First-principles data

hexagonal La2O3 (P-3m1)
functional: r2SCAN+D3(BJ)-ATM
remark: doubtful
harmonic mean of the directional hole effective masses: 2.040 m_e

Al4PAs3 (P-4m2)
functional: PBE+D3(BJ)
harmonic mean of the directional hole effective masses: 0.269 m_e
Hill shear modulus: 43.20 GPa
E_VRH: 109.0 GPa
elastic stiffness c11: 142.3 GPa
elastic stiffness c12: 29.33 GPa

Sr₂PbMnO₆ (P3̄m1, trigonal)
functional: PBEsol
remark: not the ground state
harmonic mean of the directional hole effective masses: 2.683 m_e
Hill shear modulus: 29.77 GPa
E_VRH: 77.13 GPa
elastic stiffness c11: 111.9 GPa
elastic stiffness c12: 33.97 GPa
elastic stiffness c13: 19.18 GPa

Ga5AlAs6 (R3), +1.2% biaxial strain in the (0001) plane
functional: PBE
remark: doubtful: the gap is so narrow that the bands may be inverted
harmonic mean of the directional hole effective masses: 0.064 m_e

Hf₂GeSiO₈ (I4̄m2, tetragonal), using the Hf₂SnSiO₈ cell parameters
functional: PBEsol
harmonic mean of the directional hole effective masses: 2.381 m_e

SnSi5C6 (P3m1), +2.4% biaxial strain in the (0001) plane, other dimensions held
functional: GFN1-xTB (tight binding)
harmonic mean of the directional hole effective masses: 1.444 m_e
strain energy: 20.61 meV/atom
average in-plane normal stress (+ tensile, − compressive): 11.21 GPa

TiO₂(B) (C2/m, monoclinic)
functional: vdW-DF-cx
remark: doubtful
harmonic mean of the directional hole effective masses: 3.972 m_e
experimental value: TiO2 (anatase, I41/amd): hole mass = 0.8 m_e

ReO3-type WO₃, uniaxial strain ε = -3% along [110]
functional: vdW-DF-C09
remark: doubtful
harmonic mean of the directional hole effective masses: 1.630 m_e

Mg5SSe3Te (Imm2)
functional: r2SCAN+rVV10
remark: doubtful
harmonic mean of the directional hole effective masses: 0.699 m_e

InY2AlN4 (P3m1), -0.5% biaxial strain in the (0001) plane
functional: LDA
remark: doubtful
harmonic mean of the directional hole effective masses: 0.457 m_e

Pb2TiSnO6 (Pmm2)
functional: mBJ
remark: doubtful
harmonic mean of the directional hole effective masses: 0.690 m_e

GaS, 2D form
functional: PBEsol+D3
harmonic mean of the directional hole effective masses: 3.300 m_e
average two-dimensional elastic modulus E_2D: 83.13 N/m